Computed values

| Crystal | Space group | Theory | Result |
|---|---|---|---|
| tetragonal BaScCo4P4 | P4/mmm, #123 | DFT (r2SCAN) | intraband plasma frequency 3.61 eV; Fermi-surface rms average of vF 4.21 ×10⁵ m/s; electrical resistivity times electron MFP 16.7 ×10⁻¹⁶ Ω m²; min. plasma freq. 2.14 eV; plasma frequency along the direction where it is highest 4.15 eV; product of bulk resistivity and mean free path (ρ0λ) along the optimal axis 12.8 ×10⁻¹⁶ Ω m² |
| ThMn2Ge2 | I4/mmm | DFT (r2SCAN) | intraband plasma frequency 2.36 eV; Fermi-surface rms average of vF 3.99 ×10⁵ m/s; electrical resistivity times electron MFP 36.3 ×10⁻¹⁶ Ω m²; min. plasma freq. 1.96 eV; plasma frequency along the direction where it is highest 3.01 eV; product of bulk resistivity and mean free path (ρ0λ) along the optimal axis 23.8 ×10⁻¹⁶ Ω m² |
| monoclinic Sr2Au2Ga | C2/c, #15 | DFT (r2SCAN) | intraband plasma frequency 3.22 eV; Fermi-surface rms average of vF 3.91 ×10⁵ m/s; electrical resistivity times electron MFP 21.0 ×10⁻¹⁶ Ω m²; min. plasma freq. 2.90 eV; plasma frequency along the direction where it is highest 3.75 eV; product of bulk resistivity and mean free path (ρ0λ) along the optimal axis 16.3 ×10⁻¹⁶ Ω m² |
| monoclinic La8CoPd2 | C2/m, #12 | DFT (r2SCAN) | intraband plasma frequency 2.07 eV; Fermi-surface rms average of vF 2.54 ×10⁵ m/s; electrical resistivity times electron MFP 31.2 ×10⁻¹⁶ Ω m²; min. plasma freq. 1.81 eV; plasma frequency along the direction where it is highest 2.36 eV; product of bulk resistivity and mean free path (ρ0λ) along the optimal axis 24.7 ×10⁻¹⁶ Ω m² |
| monoclinic Y4PtPSe2 | P2/m, #10 | DFT (r2SCAN) | intraband plasma frequency 2.70 eV; Fermi-surface rms average of vF 3.27 ×10⁵ m/s; electrical resistivity times electron MFP 23.4 ×10⁻¹⁶ Ω m²; min. plasma freq. 2.24 eV; plasma frequency along the direction where it is highest 2.94 eV; product of bulk resistivity and mean free path (ρ0λ) along the optimal axis 19.4 ×10⁻¹⁶ Ω m² |
| cubic ScZrNiCu | F-43m, #216 | DFT (r2SCAN) | intraband plasma frequency 3.67 eV; Fermi-surface rms average of vF 3.50 ×10⁵ m/s; electrical resistivity times electron MFP 13.6 ×10⁻¹⁶ Ω m² |
| tetragonal LaSnOSe2 | P4/nmm, #129 | r²SCAN+rVV10 | intraband plasma frequency 3.57 eV; Fermi-surface rms average of vF 8.24 ×10⁵ m/s; electrical resistivity times electron MFP 32.0 ×10⁻¹⁶ Ω m²; min. plasma freq. 0.21 eV; plasma frequency along the direction where it is highest 4.38 eV; product of bulk resistivity and mean free path (ρ0λ) along the optimal axis 21.3 ×10⁻¹⁶ Ω m² |
| orthorhombic Ca2Sn3 | Cmce, #64 | DFT (r2SCAN) | intraband plasma frequency 4.13 eV; Fermi-surface rms average of vF 6.67 ×10⁵ m/s; electrical resistivity times electron MFP 21.0 ×10⁻¹⁶ Ω m²; min. plasma freq. 2.27 eV; plasma frequency along the direction where it is highest 5.77 eV; product of bulk resistivity and mean free path (ρ0λ) along the optimal axis 12.1 ×10⁻¹⁶ Ω m² |